Calculated properties

Q: What does RPBE//r2SCAN+rVV10 give for the reaction O-H* + SiMe3(NHSiMe3) → O-SiMe2(NHSiMe3)* + CH4 (first ligand exchange) on α-cristobalite SiO2(101) surface with 4.9 single silanol groups/nm² (calculated in a cell of 1.63 square nanometers) (remark: r2SCAN+rVV10 missed its lab check on barriers)?
A: The forward barrier from the adsorbed state is 1.98 eV, the ΔETS (vs. separated reactants) is 2.24 eV, the backward activation energy from the adsorbed product complex is 3.40 eV and the overall kinetic barrier (largest E_later − E_earlier over all pairs of states, counting desorption) is 2.24 eV.